Simulation summary

When a gallium-on-germanium substitution (site 2 of 3) in Ge4NiPt3Y2 (#21) (1 in 12) is calculated with WC, the near-Fermi-level density of states (DOS, window half-width ≈ 0.4 eV) is 0.545 states/eV per atom. We ran MS1 on AuGaNi2 (#123) and found that its near-Fermi-level density of states (DOS, window half-width ≈ 0.4 eV) is 0.629 states/eV per atom. When a nickel-on-platinum substitution (11-fold site) in hexagonal Pt2Si (8.33% Ni) is calculated with optB88-vdW, the near-Fermi-level density of states (DOS, window half-width ≈ 0.4 eV) is 0.221 states/eV per atom. When GaO2Pd (#194) is calculated with DFT (PBEsol), the near-Fermi-level density of states (DOS, window half-width ≈ 0.4 eV) is 0.173 states/eV per atom. When C14 Be2Re is calculated with DFT (r2SCAN), the near-Fermi-level density of states (DOS, window half-width ≈ 0.4 eV) is 0.299 states/eV per atom. We ran DFT (PBEsol) on CGe3Si3Sn (#6) and found that its near-Fermi-level density of states (DOS, window half-width ≈ 0.4 eV) is 0.090 states/eV per atom. When a hafnium-on-zirconium substitution (site 1 of 2) in NiSiZr (#44) (1 in 8) is calculated with DFT (PBEsol), the near-Fermi-level density of states (DOS, window half-width ≈ 0.4 eV) is 0.573 states/eV per atom. We ran v2-sregTM on Fe3Mn (#123) and found that its near-Fermi-level density of states (DOS, window half-width ≈ 0.4 eV) is 0.824 states/eV per atom, its spin polarization around the Fermi energy is 34.14 % and its maximum atom-resolved spin moment is 2.339 μ_B. When AlCu3In2Y3 (#38) is calculated with AM05, the near-Fermi-level density of states (DOS, window half-width ≈ 0.4 eV) is 0.536 states/eV per atom. When In substituting for Bi in La4Bi2AsN2 (C2/m) (1 in 6) is calculated with optPBE-vdW, the near-Fermi-level density of states (DOS, window half-width ≈ 0.4 eV) is 0.280 states/eV per atom. We ran SCAN+rVV10 on Mn substituting for Cu in Cu (Fm-3m) (12.5% Mn) and found that its near-Fermi-level density of states (DOS, window half-width ≈ 0.4 eV) is 0.329 states/eV per atom, its spin polarization around the Fermi energy is -11.63 %, its total spin magnetic moment of the cell is 4.198 μ_B and its maximum atom-resolved spin moment is 3.998 μ_B. We ran DFT (LDA) on a nickel-on-ruthenium substitution (8-fold site) in Al2NbRhRu2 (#99) (1 in 8) and found that its near-Fermi-level density of states (DOS, window half-width ≈ 0.4 eV) is 0.498 states/eV per atom. When a neutral zirconium-on-copper antisite in CuTe4Zr2 (#227) (28-atom cell) is calculated with hybrid DFT (HSE06), the near-Fermi-level density of states (DOS, window half-width ≈ 0.4 eV) is 0.486 states/eV per atom. When a neutral S vacancy in Hf6NS (P-31c) (32-atom cell) is calculated with hybrid DFT (HSE06), the near-Fermi-level density of states (DOS, window half-width ≈ 0.4 eV) is 0.412 states/eV per atom. When an iodine-on-tellurium substitution in SnTe2Y3 (#71) (5.56% I) is calculated with r2SCAN+SOC, the near-Fermi-level density of states (DOS, window half-width ≈ 0.4 eV) is 0.370 states/eV per atom. When a lanthanum-on-strontium substitution in CuPSr (#187) (1 in 8) is calculated with vdW-DF2, the near-Fermi-level density of states (DOS, window half-width ≈ 0.4 eV) is 0.281 states/eV per atom. We ran DFT (LDA) on LaNiSb2 (#129) and found that its near-Fermi-level density of states (DOS, window half-width ≈ 0.4 eV) is 0.624 states/eV per atom. When neutral interstitial manganese in MgMnSn4 (#69) (24-atom cell) is calculated with HISS, the near-Fermi-level density of states (DOS, window half-width ≈ 0.4 eV) is 0.373 states/eV per atom, the spin polarization around the Fermi energy is -1.07 %, the total spin magnetic moment of the cell is 4.132 μ_B and the maximum atom-resolved spin moment is 4.230 μ_B. When a neutral palladium-site vacancy (site 1 of 3) in Ge3La2Pd4Si (#115) (30-atom cell) is calculated with hybrid DFT (HSE06), the near-Fermi-level density of states (DOS, window half-width ≈ 0.4 eV) is 0.433 states/eV per atom. We ran OFR2 on B6Y (#221) and found that its near-Fermi-level density of states (DOS, window half-width ≈ 0.4 eV) is 0.121 states/eV per atom. When MoNi6Pt (#69) is calculated with DFT (r2SCAN), the near-Fermi-level density of states (DOS, window half-width ≈ 0.4 eV) is 1.149 states/eV per atom. We ran DFT (PBEsol) on IrPd3In4 (P4/mmm) and found that its near-Fermi-level density of states (DOS, window half-width ≈ 0.4 eV) is 0.345 states/eV per atom. We ran r2SCAN+rVV10 on neutral oxygen at an interstitial site in C3HfNbTa (#156) (48-atom cell) and found that its near-Fermi-level density of states (DOS, window half-width ≈ 0.4 eV) is 0.350 states/eV per atom. We ran DFT (r2SCAN) on a neutral barium-on-calcium antisite (next to 12 Al, 3 Ba and 1 Ca) in ordered Ba0.25Ca0.75Al2 (#160) (48-atom cell) and found that its near-Fermi-level density of states (DOS, window half-width ≈ 0.4 eV) is 0.476 states/eV per atom. When Li substituting for Al in Ti2AlC MAX phase (P63/mmc) (1 in 8) is calculated with hybrid DFT (HSE06), the near-Fermi-level density of states (DOS, window half-width ≈ 0.4 eV) is 0.345 states/eV per atom. When Cu2Se3Si (#44) is calculated with hybrid DFT (HSE06), the near-Fermi-level density of states (DOS, window half-width ≈ 0.4 eV) is 0.019 states/eV per atom. When Pd substituting for Al (next to 8 Al and 4 Rh) in Rh2Al5 (P63/mmc) (1 in 20) is calculated with OFR2, the near-Fermi-level density of states (DOS, window half-width ≈ 0.4 eV) is 0.312 states/eV per atom. When Mg3Rh4Ti (#123) is calculated with hybrid DFT (HSE06), the near-Fermi-level density of states (DOS, window half-width ≈ 0.4 eV) is 0.311 states/eV per atom. When CdSnTe2 (#123) is calculated with DFT (LDA), the near-Fermi-level density of states (DOS, window half-width ≈ 0.4 eV) is 0.264 states/eV per atom. We ran hybrid DFT (HSE06) on a zirconium-on-hafnium substitution (site 2 of 2) in GaHf4N2Sn (#187) (1 in 16) (remark: doubtful) and found that its near-Fermi-level density of states (DOS, window half-width ≈ 0.4 eV) is 0.289 states/eV per atom. We ran hybrid DFT (HSE06) on Ag4CaLaMg2 (#166) and found that its near-Fermi-level density of states (DOS, window half-width ≈ 0.4 eV) is 0.481 states/eV per atom. When an indium-on-silicon substitution in Ga2LaPdSi (#5) (1 in 5) is calculated with optB88-vdW, the near-Fermi-level density of states (DOS, window half-width ≈ 0.4 eV) is 0.331 states/eV per atom.